Calculated properties

| Crystal | Space group | Case | Functional | Result |
|---|---|---|---|---|
| MgHg2 | I4/mmm | - | r²SCAN | width of hyperbolic range 0.00 eV; mean interband ε2 from 800 to 2500 nm 47 |
| CaRuO4 | Pbcn | - | r²SCAN shifted to the HSE06 gap | refractive index at long wavelengths 2.39; electronic permittivity 5.71; refractive index at 589 nm 2.85; birefringence at long wavelengths 0.123; birefringence at 589 nm 0.373; onset of direct absorption at 1 per μm 2.16 eV |
| BaCuScSeS2 | Cmcm | - | r²SCAN | nearest neighbours (Cu–S) 2.29 Å; nearest neighbours (Cu–Se) 2.44 Å; nearest neighbours (Sc–S) 2.66 Å; nearest neighbours (Ba–Se) 3.21 Å |
| Pd3CuGa | Cmcm | - | r²SCAN | absorption of a small sphere in water (400 to 700 nm) 22 μm²/μm³; absorption of a small sphere in water (700 to 1350 nm) 5.0 μm²/μm³ |
| K5AgI4 | I4/mmm | - | r²SCAN+rVV10 | energy above hull 65 meV/atom; cohesive energy 2.65 eV/atom; density 3.17 g/cm³; formation energy with spin-orbit coupling -1.277 eV/atom |
| C14 MoBe2 | - | - | r²SCAN | field gradient Vzz (Mo) -0.70 ×10²¹ V/m²; field gradient's asymmetry (Mo) 0.00; quadrupole coupling size (Mo) 0.372 MHz; highest NQR line (Mo) 0.112 MHz |
| Tl3Se2S | Immm | - | r²SCAN+rVV10 | electrons per atom (filled shells, Tl 6s) 1.6; band centre from the Fermi level (filled shells, Tl 6s) -5.38 eV; electrons per atom (filled shells, Tl 6p) 1.3; electrons per atom (filled shells, Se 4p) 4.4; band centre from the Fermi level (filled shells, Se 4p) -2.86 eV; electrons per atom (filled shells, S 3p) 4.5 |
| ThSe | Pm-3m | - | r²SCAN | formation energy -1.55 eV/atom |
| Mn3CrSe6 | R-3 | - | r²SCAN | field gradient Vzz (Cr) -0.88 ×10²¹ V/m²; field gradient's asymmetry (Cr) 0.00; quadrupole coupling size (Cr) 3.20 MHz; highest NQR line (Cr) 1.60 MHz; field gradient Vzz (Se) 4.62 ×10²¹ V/m²; field gradient's asymmetry (Se) 0.99 |
| LaFe2P2 | I4/mmm | - | r²SCAN | shear modulus 55.5 GPa; Young's modulus 140 GPa; Poisson ratio 0.26; density 6.14 g/cm³; hydrostatic bulk modulus 94.0 GPa; universal anisotropy index 0.47 |
| Gd5Sn4 | Pnma | 119Sn Mössbauer spectrum | r²SCAN | mean isomer shift against CaSnO3 or SnO2 1.85 mm/s |
| SrLa3Se4 | Cmmm | - | r²SCAN+rVV10 | permittivity at 633 nm (ε1) 0.71; permittivity at 633 nm (ε2) 3.1 |